Computed values

At the transition-state theory on ωB97M-V//r²SCAN+rVV10 level, the reaction HfCp2Me2 → Hf(C5H5)2Me* + Me* (HfCp2Me2 = bis(cyclopentadienyl)dimethylhafnium) on amorphous Al2O3 with 7.2 OH per nm² (1.11 nm² cell, gas at 10 Pa) (remark: r2SCAN+rVV10 missed its lab check on sticking probabilities; includes a surface proton's move; one patch of a glass that a learned potential made; other bonds change too; the product can fall back, so it assumes a further step that takes 1 s; the slab has a lower form; with estimated vibrations) shows a log10 of the net rate per site in s⁻¹, ignoring competing reactions (150 °C) of -5.0, a log10 of the net rate per site in s⁻¹, ignoring competing reactions (250 °C) of -4.6, a log10 of the net rate per site in s⁻¹, ignoring competing reactions (350 °C) of -4.3 and a log10 of the net rate per site in s⁻¹, ignoring competing reactions (450 °C) of -5.0.
At the HSE06+rVV10 on r²SCAN+rVV10 geometries level, Rh on free-standing 1L h-BN with a V_B under +6% biaxial strain (tensile) (remark: not checked against measurements; leaving the opening costs more) shows a barrier to pass through the sheet from where it lands of 1.17 eV.